Crystal; Case; Functional; Remark; Result
β-Si₃N₄; interstitial Au (Auᵢ), charge state +1; DFT-r2SCAN; -; "q_Bader(N) averaged over 3 atoms 2.4 Å from the defect center -2.20 e; q_Bader(Si) averaged over 3 atoms 2.7 Å from the defect center 3.07 e; q_Bader(N) averaged over 6 atoms 2.9 Å from the defect center -2.29 e; q_Bader(Si) averaged over 3 atoms 3.1 Å from the defect center 3.08 e"
SiO₂(101) (α-cristobalite, OSiMe3: 2.4 nm⁻², OH: 2.4 nm⁻²); "N atom (in F2N; bonded to 2 F, and to C of the surface) of reacted NF3 (split into CH3F2N (with CH3 from the slab, with no bond to the surface) and F (on Si)), adsorbed at an areal density of 0.61/nm²"; r2SCAN on r2SCAN+rVV10 geometries; "one of several forms of this termination; other products may be lower"; Bader charge on N in the ground state 0.16 e